compound  symmetry  theory  remark  B/G  longitudinal speed of sound [km/s]  transverse sound velocity [km/s]  mean sound speed [km/s]  θ<sub>D</sub> [K]  minimum lattice contribution to the thermal conductivity [W/m·K]
orthorhombic HfNb<sub>8</sub>B<sub>12</sub>  Immm  r2SCAN  metallic, and in good metals electrons carry most of the heat  1.27  8.51  5.27  5.82  789  2.2